TlCeS2O8 [#166] was studied in r2SCAN+U, where its m*_DOS (electrons) equals 28 m_0, its effective DOS N_c (T = 300 K) equals 3.8e+21 cm⁻³, its spacing of the two lowest conduction bands in the spin channel of the CBM equals 0.07 eV, its ΔE from CBM to opposite-spin CBM equals 0.90 eV, its m*_DOS,h equals 30 m_0 and its N_V (300 K) equals 4.2e+21 cm⁻³.
Within DFT (r2SCAN), VCu3O4 [#121] is found to have a m*_DOS (electrons) of 0.60 m_0, an effective DOS N_c (T = 300 K) of 1.2e+19 cm⁻³, an energy separation between the two lowest conduction bands of 0.39 eV, a m_h of 2.4 m_0, a m*_DOS,h of 5.7 m_0 and a N_V (300 K) of 3.4e+20 cm⁻³.
Within DFT (r2SCAN), K3YbP2O8 [#12] is found to have a m*_DOS (electrons) of 13 m_0, an effective DOS N_c (T = 300 K) of 1.1e+21 cm⁻³, a spacing of the two lowest conduction bands in the spin channel of the CBM of 4.60 eV, a ΔE from CBM to opposite-spin CBM of 4.60 eV, a m_h of 6.4 m_0 and a m*_DOS,h of 3.4 m_0.
Pb2TlBrF4 [#123] was studied in DFT (r2SCAN), where its m*_DOS (electrons) equals 0.47 m_0, its effective DOS N_c (T = 300 K) equals 8.1e+18 cm⁻³, its energy separation between the two lowest conduction bands equals 2.17 eV, its m_h equals 2.4 m_0, its m*_DOS,h equals 6.7 m_0 and its N_V (300 K) equals 4.3e+20 cm⁻³.